Computed values

PBEsol predicts that an ultrathin sheet of gallium monotelluride (GaTe) has a mean electron effective mass of 0.27 electron masses.

PBE gives monoclinic ScMo₂Cr (space group No. 10) ((100) biaxial strain, ε_∥ = +2%, ε_⊥ = 0) a density of states within about 0.2 eV of the Fermi level of 1.099 states/eV per atom, a mean Fermi velocity of 3.402 10⁵ m/s, an energy relative to the unstrained cell of 15.11 meV/atom and a mean in-plane stress, positive in tension of 7.182 GPa.